First-principles data

Task: estimate the GLLB-SC result for ordered CdS$_{0.25}$Se$_{0.75}$ (#25).
Answer: average electron effective mass 0.11 mₑ

Q: What does GGA-PBEsol give for UMn4Al8 (I4/mmm) (remark: doubtful)?
A: The length of lattice vector a is 8.664 angstrom, the unit-cell edge length c is 5.077 angstrom, the mass density is 5.870 g/cc and the mean nearest-neighbour distance is 2.589 angstrom.
As measured, it has a = 8.849, c = 5.104 Å (ThMn12 type, X-ray diffraction) and a density of 5.6 g/cm³ (ThMn12 type, X-ray density).